Computed values

[r2SCAN+rVV10] AgBr2Li (space group P-4m2): hole mass (in the ab plane) = 1.8 m_e, hole mass (along c) = 2.5 m_e
[r2SCAN] AlLaZn (space group C2/m) (remark: metallic, and in good metals electrons carry most of the heat): electronic thermal conductivity by Wiedemann Franz at 300 K = 11 W/(m K), bulk over shear modulus = 1.40, longitudinal sound speed = 4.44 km/s, transverse sound speed = 2.68 km/s, mean sound speed = 2.97 km/s, Debye temperature = 310 K, minimum lattice thermal conductivity = 0.67 W/(m K)